Calculations on CsIn2CrF6 (space group Pnnm) with r2SCAN+U yield a volume magnetization μ_0M of 0.18 T. Calculations on Ni3Pt (space group P63/mmc) with r2SCAN meta-GGA yield an average Bader charge of Ni of 0.23 e and an average Bader charge of Pt of -0.70 e. Calculations on Y7PdS5 (space group Cmcm, no. 63) with r2SCAN meta-GGA yield an average Bader volume of Y of 17.1 Å^3, an average Bader volume of Pd of 39.4 Å^3 and an average Bader volume of S of 27.0 Å^3. With r2SCAN meta-GGA, we obtain for TiNb2Bi (space group Cmcm, no. 63) a titanium 3d density of states at the Fermi energy per eV per titanium atom of 1.29, a niobium 4d density of states at the Fermi energy per eV per niobium atom of 0.64, a bismuth 6s density of states at the Fermi energy per eV per bismuth atom of 0.016 and a bismuth 6p density of states at the Fermi energy per eV per bismuth atom of 0.17.